crystal	functional	remark	atomic adsorption energy with respect to the isolated atom (negative means binding) [eV]
isolated Ru adatom on Cu(110) under 1.5% biaxial compressive strain	RPBE	the same calculation in r2SCAN+rVV10 missed its lab check on metal adatoms	-3.702